Simulation summary

We ran rev-vdW-DF2 on CH3CCHCH adsorbed at the (011) face of PtSi with Si termination (axis convention b < a < c) (remark: this method missed its lab check) and found that its formation energy (against CH4(g) and H2(g)) is 3.33 eV. We ran ωB97X-D3(BJ) on gaseous Rh(CO)(NH3) (name: ammine(carbonyl)rhodium) and found that its zero-point energy is 1.255 eV, its lowest harmonic wavenumber is 58 cm-1 and its highest harmonic wavenumber is 3624 cm-1. When an In atom (bonded to 6 O at 2.11 to 2.38 Å) in amorphous In-Ga-Zn oxide (In:Ga:Zn = 2:1:2) (defect-free, quenched sample 2) is calculated with r2SCAN with semicore states (remark: such values missed their lab check, which had only other elements; a learned potential made the glass), the quadrupole coupling C_Q of ¹¹⁵In is 162 MHz. When a free pair of neutral beryllium and lutetium atoms (lowest-lying state found, measured from the free-atom dissociation limit) is calculated with scalar-relativistic MP2 (remark: not checked against measurements), the interaction energy (0.15 Å apart) is 8510.8 eV, the interaction energy (0.2 Å apart) is 4699.6 eV, the interaction energy (0.25 Å apart) is 2838.7 eV, the interaction energy (0.3 Å apart) is 1842.6 eV, the interaction energy (0.35 Å apart) is 1253.3 eV and the interaction energy (0.4 Å apart) is 875.6 eV. When cleavage of chlorine from surface-bound AlH(CH3)2Cl, with AlH(CH3)2 and Cl both staying adsorbed, on RuAl(100) terminated by aluminum is calculated with RPBE//rev-vdW-DF2 (remark: this method puts whole depositions too far uphill), the reaction energy (each species adsorbed separately) is -0.19 eV. When the gas-phase reaction Al(iPr-amd)(C2H5)2 → AlH(iPr-amd)(C2H5) + C2H4 (iPr-amd: N,N'-diisopropylacetamidinate) is calculated with ωB97M(2)//PBE0-D3(BJ) (remark: the same calculation in ωB97M-V missed its lab check), the reaction enthalpy at 298 K is 122.4 kJ/mol. When a Zn atom (bonded to 4 O; 3.31 Å from the defect) at interstitial H (charge -1; as H on metal; nearest metals Zn at 1.7 Å, Zn at 1.7 Å, Zn at 2.9 Å, In at 2.9 Å and Zn at 3.1 Å) in amorphous oxide of In and Zn in the atomic ratio 1:3 is calculated with r2SCAN (remark: not checked against measurements; a learned potential made the glass; usually not the lowest form at this charge; without the cell's charged background, about 0.2 eV higher per unit of positive charge; with the core hole its sign may differ), the initial-state Zn 1s binding-energy shift (relative to its element's mean in the defect-free film) is -0.19 eV and the initial-state Zn 1s binding-energy shift (relative to the same atom without the defect) is -0.02 eV. When an isolated pair of neutral Xe and Bi atoms (lowest electronic state found) is calculated with scalar-relativistic r2SCAN, the highest occupied orbital energy (1.5 Å apart) is -3.37 eV, the highest occupied orbital energy (1.6 Å apart) is -3.41 eV, the highest occupied orbital energy (1.8 Å apart) is -3.47 eV, the highest occupied orbital energy (2 Å apart) is -3.52 eV, the highest occupied orbital energy (2.2 Å apart) is -3.58 eV and the highest occupied orbital energy (2.4 Å apart) is -3.64 eV. We ran PBE0-D3(BJ) on the gas-phase reaction AuMe3(SMe2) → AuMe3 + Me2S (remark: this method missed its lab check) and found that its bond dissociation enthalpy at 298 K is 120.7 kJ/mol and its reaction entropy at 298 K and 1 bar is 176 J/(mol K). When AlMe2Cl adsorbed on fluorinated monoclinic HfO2(-111), with 18.3 F per nm² (coverage 0.76 per nm², intact) is calculated with rev-vdW-DF2//r2SCAN+rVV10 (remark: not checked against measurements; the surface is metastable, as it has a lower form; a bond of the surface opens), the adsorption energy (against half a free [AlMe2Cl]2 molecule) is -0.52 eV. When the reactant-side complex (gas-phase protolysis, TaBr5 + HCOOH → Ta(HCOO)Br4 + HBr) (calculated as a singlet) is calculated with PBE0-D3(BJ)//ωB97X-D3(BJ) (remark: not checked against measurements), the enthalpy at 298 K relative to the separated reactants is -78.2 kJ/mol. We ran r2SCAN on an O atom (bonded to 1 Ga and 2 Zn; 2.82 Å from the defect) at interstitial H (charge +1; as a hydroxyl; nearest metals Zn at 2.5 Å, Zn at 2.7 Å, Zn at 2.8 Å, Ga at 2.8 Å and Ga at 3.1 Å) in amorphous oxide of Ga and Zn in the atomic ratio 1:2 (remark: such values missed their lab check; a learned potential made the glass; includes a lasting rearrangement of the glass) and found that its quadrupole coupling C_Q of ¹⁷O is 5.10 MHz and its field-gradient asymmetry η is 0.84. When HCOOH* → HCO* + OH* on CO/Rh(111) (CO precoverage = 9.9 nm⁻²) (surface cell area 1.01 nm²) is calculated with harmonic transition-state theory on rev-vdW-DF2 (remark: this method missed its lab check on clean surfaces' barriers; the barrier may be too high, as the path starts above the reactants' lowest state), the log10 of the forward rate constant in s⁻¹ (200 °C) is -3.0, the log10 of the forward rate constant in s⁻¹ (300 °C) is -0.4, the log10 of the forward rate constant in s⁻¹ (400 °C) is 1.4, the log10 of the backward rate constant in s⁻¹ (300 °C, per site at unit coverages) is 6.8 and the log10 of the reaction probability per collision from the gas (300 °C, if the layer doesn't block it) is -10.1. When AlBrI3(ads) → AlI3(ads) + Br(ads) on Al3Sc(111) with mixed Al/Sc termination is calculated with harmonic transition-state theory on r2SCAN+rVV10//rev-vdW-DF2 (remark: the same calculation in rev-vdW-DF2 missed its lab check on barriers; a lower path, on which other bonds change too, may exist), the log10 of the forward rate constant in s⁻¹ (200 °C) is 2.6, the log10 of the forward rate constant in s⁻¹ (300 °C) is 4.4, the log10 of the forward rate constant in s⁻¹ (400 °C) is 5.6 and the log10 of the backward rate constant in s⁻¹ (300 °C, per site at unit coverages) is -3.9. We ran r2SCAN+rVV10 on SiH(NMe2)3 adsorbed on bare Ni(111) (molecular adsorption, coverage 1.20 nm⁻²) (remark: this method missed its lab check; at best metastable, as a reacted form is lower in r2SCAN+rVV10) and found that its adsorption energy (negative if bound) is -1.43 eV. We ran r2SCAN-D4//ωB97X-D3(BJ) on gaseous W(NtBu)⁺ (quartet, cation of: (tert-butylimido)tungsten) (remark: the doublet is spin-contaminated, so the true gap may differ much) and found that its electronic energy of the doublet relative to the quartet is 0.45 eV.